Computed values

- BiMoN3 [Ama2]: PBEsol hole mass (harmonic mean over directions) 0.440 m_e, median energy of the optical transitions 3.377 eV